Simulation summary

| crystal | space group | theory | result |
|---|---|---|---|
| tetragonal Ti4Co5Ga | P4/mmm | r2SCAN | net magnetization 0.36 T; spin polarization P at the Fermi energy 69 % |
| hexagonal ZrCrAs | P-62m | r2SCAN | net magnetization 0.58 T; spin polarization P at the Fermi energy 66 % |
| monoclinic RhPd4Au | C2/m | r2SCAN | net magnetization 0.34 T; spin polarization P at the Fermi energy -63 % |
| orthorhombic V3Ir2Pt | Imma | r2SCAN | net magnetization 0.034 T; spin polarization P at the Fermi energy -11 % |
| Ni5Pt7 | Cmmm | r2SCAN | net magnetization 0.50 T; spin polarization P at the Fermi energy -54 % |
| weberite Na2NiCrF7 | - | r2SCAN+U | net magnetization 0.086 T |
| oP10-iron tetraboride | - | r2SCAN | net magnetization 0.058 T; spin polarization P at the Fermi energy 58 % |
| monoclinic Y6C3Se2 | C2/m | r2SCAN | net magnetization 0.047 T; spin polarization P at the Fermi energy -18 % |